1. H2O adsorbed on hydroxylated MgO(111), with 13.1 bridging OH per nm², coverage 1.09 per nm², intact: RPBE-D3//r²SCAN+rVV10 (remark: not checked against measurements) adsorption energy, negative when adsorption is favourable -0.50 eV
2. regular O atom near the a-Al₂O₃/a-InGaZnO₄ interface, 3.9 Å into the amorphous InGaZnO4 from interface 2, total charge +1, reaction: O-H → H on another O, sought towards the channel's middle: HISS (remark: one path at one site in one model; may include a change elsewhere in the stack; the reactants have a lower arrangement; not checked against measurements) barrier for the forward reaction 0.25 eV